DFT results

formula, space group, case, functional, remark, result
CrMn2Si (110) surface, "Fm-3m, No. 225", slab thickness = 3.9 Å, SevenNet-l3i5 (machine-learned potential), -, surface energy per unit area 2.5 J/m^2
Al2S2Se, "I4_1md, No. 109", "neutral antisite S on the Se sublattice, 40 atoms per supercell", rMS-RPBEl, -, calculated largest eigenvalue gap in the neighborhood of the Fermi level 3.349 eV; calculated HOMO-LUMO gap 3.349 eV
AsIrZr (100) surface, "Imm2, No. 44", slab thickness = 6.2 Å, r2SCAN+rVV10, -, DOS within ~0.2 eV of EF 0.426 states/eV per atom
HgSe3Zn2, "P3m1, No. 156", "Fe substituting for Zn (site 4 of 4), site fraction 1/12", r²SCAN, "doubtful: the run may have ended in a false, metastable or unconverged electronic or spin state", substitutional energy 1.3 eV